crystal; case; functional; remark; result
4H-carborundum; B_C, 4H polytype, quasi-cubic (k) C site, neutral, 1 unpaired electron; HSE06; rough, as its electronic state depends on the k-points; "nearest-neighbor B–Si distance 1.92 Å; d(B–Si) for the 2nd–3rd nearest Si atoms 1.94 Å; B–Si distance (4th nearest Si atom) 1.96 Å"
elemental silicon-I; B_i, charge +1; HSE06; from a small supercell, whose images affect the defect strongly; "nearest-neighbor B–Si distance 2.01 Å; B–Si stretching force constant for the nearest Si atom 8.8 eV/Å²; d(B–Si) for the 2nd closest Si atom 2.09 Å; k_stretch(B–Si) for the 2nd closest Si atom to B 6.4 eV/Å²; distance from B to each of its 3rd to 5th closest Si neighbors 2.25 Å; k_stretch(B–Si) for the 3rd–5th nearest Si 2.3 eV/Å²"
zinc blende GeSi; B_Ge, ordered model, charge -1; r2SCAN; -; "d_B–Si (4 nearest Si) 2.09 Å; B–Si bond-stretching stiffness for each of the 4 Si atoms closest to B 6.1 eV/Å²"